First-principles data

Calculations on an amorphous In$_{2}$Si$_{2}$O$_{7}$ gate dielectric on monolayer WSe$_{2}$ with r2SCAN meta-GGA (remark: a learned potential made the glass; this method failed its lab check) yield a dielectric film density of 4.184 g/cm³ and a relative permittivity of the insulating film at optical frequencies of 2.917.
With r2SCAN meta-GGA, we obtain for an amorphous Hf$_{0.8}$B$_{0.2}$O$_{1.38}$N$_{0.35}$ gate dielectric on GaN (remark: a learned potential made the glass) a dielectric film density of 8.319 g/cm³ and a relative permittivity of the insulating film at optical frequencies of 4.376.
With r2SCAN meta-GGA, we obtain for an amorphous B$_{0.9}$Hf$_{0.1}$O$_{1.55}$ gate dielectric on GaN (remark: a learned potential made the glass) a dielectric film density of 2.392 g/cm³ and a relative permittivity of the insulating film at optical frequencies of 2.153.
Calculations on an amorphous Hf$_{0.9}$In$_{0.1}$O$_{1.95}$ gate dielectric on Si with r2SCAN meta-GGA (remark: a learned potential made the glass; this method failed its lab check) yield a dielectric film density of 8.815 g/cm³ and a relative permittivity of the insulating film at optical frequencies of 4.135.
Calculations on an amorphous GaN$_{0.14}$O$_{1.29}$ gate dielectric on monolayer MoTe$_{2}$ with r2SCAN meta-GGA (remark: a learned potential made the glass; this method failed its lab check) yield a dielectric film density of 5.039 g/cm³ and a relative permittivity of the insulating film at optical frequencies of 3.616.
Calculations on amorphous Lu0.7Hf0.3O1.65 on 4H-SiC with r2SCAN meta-GGA (remark: a learned potential made the glass) yield a dielectric film density of 9.169 g/cm³ and a relative permittivity of the insulating film at optical frequencies of 3.790.
With r2SCAN meta-GGA, we obtain for an amorphous Zn$_{0.9}$Si$_{0.1}$O$_{1.1}$ gate dielectric on 4H-SiC (remark: a learned potential made the glass) a dielectric film density of 4.844 g/cm³ and a relative permittivity of the insulating film at optical frequencies of 3.668.
With r2SCAN meta-GGA, we obtain for amorphous B0.9La0.1O1.5 on GaN (remark: a learned potential made the glass) a dielectric film density of 2.353 g/cm³ and a relative permittivity of the insulating film at optical frequencies of 2.276.